Task: estimate the rev-vdW-DF2 result for cyclo[C(CH2CH3)(O)CHCHCHCHCH]* → CH3CH2C(O)CHCHCHCHCH* on Mo(110) (remark: not checked against measurements).
Answer: reaction energy E_rxn, non-interacting separate adsorbates -0.47 eV

Task: estimate the optB88-vdW//rev-vdW-DF2 result for the reaction CH3CC* + O* → CH2CC* + OH* on Ru(0001) (remark: not checked against measurements).
Answer: reaction energy E_rxn, non-interacting separate adsorbates 0.90 eV